With PBE+D3, we obtain for a carbon-for-boron substitution (next to 5 B and 1 P) in B6 P1 [R-3m, rhombohedral] (1 in 24) a theoretical widest band gap in the vicinity of the Fermi level of 2.317 eV and a theoretical ε(lowest unoccupied) − ε(highest occupied) of 0.000 eV. In the lab, undoped B6 P1 (rhombohedral, R-3m) shows a band gap of 3.4 eV (298 K, indirect).
Calculations on a mercury-for-aluminum substitution in Al1 In2 N3 [P3m1, trigonal] (1 in 4) with DFT (PBE) (remark: doubtful: it includes the strain energy of another functional's geometry) yield an energy of substitution of 5.2 eV.
Calculations on an oxygen-for-nitrogen substitution in N1 Nb1 [P-3m1, trigonal] (1 in 18) with DFT (r2SCAN) yield an energy of substitution of -1.6 eV.
Calculations on the (010) facet of ordered Ga₀.₄Al₀.₆ [Immm, orthorhombic] (10.3 Å film) with DFT (PBEsol) yield a work function φ of 4.3 eV.
Calculations on the (010) facet of O5 Ta2 [Pmmn, orthorhombic] (13.0 Å film) with DFT (PBE) yield a theoretical bandgap energy of 1.0 eV. In the lab, bulk O5 Ta2 (phase not stated) shows a band gap of 4.0 eV.
Calculations on a neutral missing nitrogen atom (site 1 of 8) in ordered Si₀.₅Ge₂.₅N₄ [Pm, monoclinic] (28-atom cell, from the pure elements) with MACE-MPA-0+D3(BJ) (machine-learned potential) yield a defect formation energy of 2.9 eV.
With DFT (PBE), we obtain for full-Heusler Co₂MnGa an average v_F of 1.903 10⁵ m/s and a maximum spin magnetic moment on a single atom of 2.694 μ_B. Measurements on Co2MnGa (Fm-3m) find an ordered moment of 3 μB (L21, for Mn).
Calculations on a neutral sulfur-on-selenium antisite (site 2 of 2) in Pt3 S2 Se4 [P-3m1, trigonal] (36-atom cell, from the pure elements) with optB88-vdW (remark: doubtful: it includes the strain energy of another functional's geometry) yield a defect formation energy of -0.4 eV.